Calculated properties

Formula; Space group; Functional; Result
NaFeNbS3; P2_1/m, #11; r2SCAN; "n(Fe 3d) per atom summed over filled states 6.6; VBM-referenced center of mass of the occupied Fe 3d partial DOS -2.65 eV; n(Nb 4d) per atom summed over filled states 4.0; n(S 3p) per atom summed over filled states 4.7; VBM-referenced center of mass of the occupied S 3p partial DOS -3.70 eV"
Ba3As2; R-3c; r2SCAN+rVV10; "n(Ba 5p) per atom summed over filled states 6.0; VBM-referenced center of mass of the occupied Ba 5p partial DOS -13.02 eV; n(As 4s) per atom summed over filled states 1.8; VBM-referenced center of mass of the occupied As 4s partial DOS -8.57 eV; n(As 4p) per atom summed over filled states 5.0; VBM-referenced center of mass of the occupied As 4p partial DOS -0.62 eV"
MgV2O6; C2/c, #15; r2SCAN; "n(V 3d) per atom summed over filled states 2.9; VBM-referenced center of mass of the occupied V 3d partial DOS -3.14 eV; n(O 2p) per atom summed over filled states 4.8; VBM-referenced center of mass of the occupied O 2p partial DOS -2.08 eV"
YSbI6; C2, #5; r2SCAN+rVV10; "n(Y 4d) per atom summed over filled states 1.8; n(Sb 5s) per atom summed over filled states 2.0; VBM-referenced center of mass of the occupied Sb 5s partial DOS -8.03 eV; n(Sb 5p) per atom summed over filled states 2.4; n(I 5p) per atom summed over filled states 5.3; VBM-referenced center of mass of the occupied I 5p partial DOS -1.67 eV"